Within r²SCAN, CaAgLaGa (F-43m) is found to have an electron-phonon coupling constant λ of 0.589 and an electrons' mean free path at 300 K of 4.317 nm.

MgTiZn2 (Fm-3m) was studied in r²SCAN (remark: doubtful: two programs disagree under PBEsol), where its electron-phonon coupling constant λ equals 0.212.

Within r²SCAN, Pd (+3.6% uniaxial strain along [110]) is found to have an electron-phonon coupling constant λ of 0.418 and an electrons' mean free path at 300 K of 7.285 nm.

Sc3Zr (Pmm2) was studied in r²SCAN, where its electron-phonon coupling constant λ equals 0.601 and its electrons' mean free path at 300 K equals 1.629 nm.

Be2Au (Fd-3m) (on the lattice of Be2Cu) was studied in r²SCAN, where its electron-phonon coupling constant λ equals 0.214 and its electrons' mean free path at 300 K equals 29.75 nm.

Within GGA-PBEsol, Ta3Zn (Pm-3n) (remark: doubtful) is found to have an electron-phonon coupling constant λ of 2.236 and an electrons' mean free path at 300 K of 0.807 nm.

Within r²SCAN, WMoRu5Ag (Amm2) is found to have an electron-phonon coupling constant λ of 0.424 and an electrons' mean free path at 300 K of 5.216 nm.

LaCuGa (Imm2) (on the lattice of LaPdGa) was studied in r²SCAN, where its electron-phonon coupling constant λ equals 0.343 and its electrons' mean free path at 300 K equals 5.684 nm.

Within r²SCAN, Ag4Si (Cmmm) (on the lattice of Pd4Si) is found to have an electron-phonon coupling constant λ of 0.289 and an electrons' mean free path at 300 K of 16.16 nm.

Within r²SCAN, VSi (P213) is found to have an electron-phonon coupling constant λ of 0.360 and an electrons' mean free path at 300 K of 5.248 nm.

Within r²SCAN, WP2 (Cmc21) (+4.5% shear strain between [010] and [100]) is found to have an electron-phonon coupling constant λ of 0.195 and an electrons' mean free path at 300 K of 15.93 nm.

Mg7Zn (Fm-3m) was studied in r²SCAN, where its electron-phonon coupling constant λ equals 0.366 and its electrons' mean free path at 300 K equals 15.72 nm.